Computed values

ordered Ga0.25Al0.75N in Pm, #6 by a calculation of effective masses (r2SCAN on HSE06's structure, without spin-orbit coupling) => splitting between the top two valence bands at the VBM 0.01 eV
Au3In5La2 in Cmc21, #36 by anisotropic Eliashberg theory in PBEsol => anisotropic Eliashberg Tc 0.4 K
Al2Si2O7 in C2/c, temperature: 300 by HSE06 => κph at 300 K along the most thermally conductive direction, from the BTE at the HSE06 level 23.59 W/m·K, orientation-averaged phonon thermal conductivity at 300 K excluding phonon-isotope scattering (BTE with the HSE06 hybrid functional) 21.74 W/m·K, τ_4ph⁻¹/τ_tot⁻¹ for heat-carrying phonons at T = 300 K (HSE06, Boltzmann equation) 8.9 %, phonon mean free path at 50% cumulative lattice thermal conductivity at 300 K (BTE, HSE06) 136.1 nm, HSE06 lattice thermal conductivity in the a direction at 300 K from the phonon BTE 21.01 W/m·K, HSE06 phonon thermal conductivity in the b direction at 300 K from Boltzmann transport theory 20.47 W/m·K
MgSnN2 (magnesium tin nitride) in Pna21, #33, (001) surface plane by r2SCAN+rVV10 (remark: may be polar) => surface formation energy 2.38 J/m^2
Bi2Ga2Sn in I4/mmm, #139, (103) surface plane by r2SCAN+rVV10 (remark: perhaps lowered by a distortion) => surface formation energy 0.45 J/m^2
normal spinel cobalt gallate, temperature: 300, mass of: Ga, mass: 52.0 by Boltzmann equation in r2SCAN+U, with Ga's mass set to 52 => average frequency-normalised phonon broadening at 300 K from Boltzmann transport in r2SCAN+U with a modified mass for one element 1.44 %, off-diagonal fraction of the phonon thermal conductivity at 300 K in an r2SCAN+U BTE calculation with the mass of one atomic species changed 3.77 %, 4ph share of the total scattering rate of heat-carrying phonons at 300 K (r2SCAN+U phonon BTE, mass substitution on one element) 3.3 %, phonon MFP at 50% κL accumulation at 300 K from the r2SCAN+U BTE with the atomic mass of one element modified 139.1 nm
BiZr in Cmcm, #63 by r2SCAN => magnetic moment per atom 0.00 Bohr magnetons per atom
Cu6NbTaTe8 in P-4m2, #115 by r2SCAN => magnetic moment per atom 0.00 Bohr magnetons per atom